DFT results

A Cl atom (in AlCl; bonded to Al) of the adsorbed product of the step O-H* + O-AlMeCl* → (O)2AlCl* + CH4 (earlier: AlMe2Cl monomer binds at O-H and loses Me as CH4) on amorphous Ta2O5 with 4.7 OH per nm² (coverage 0.79 per nm²) was studied in r²SCAN on r²SCAN+rVV10 geometries (remark: one small patch, and a learned potential made the glass; the surface is metastable, as it has a lower form; the product may have lower forms), where its Q_Bader of Cl (ground state) equals -0.81 e, its q_Bader(Cl) with the core hole (hole charge included) equals 0.04 e and its adsorbate's uptake of Bader electrons in response to core ionisation (overstates the charge transfer) equals 0.15.

Within DD-RSH-CAM, Pd on the Al site (PdAl) in ordered AlSb0.125As0.875 (space group F-43m, #216) (ordered-alloy host, Wyckoff position 16e, coordinated by 3 As and 1 Sb (mean bond length 2.49 Å)) (remark: a lower state may be missing) is found to have a photoluminescence linewidth at 300 K for recombination of a valence-band hole with the defect in charge state -1 of 0.25 eV.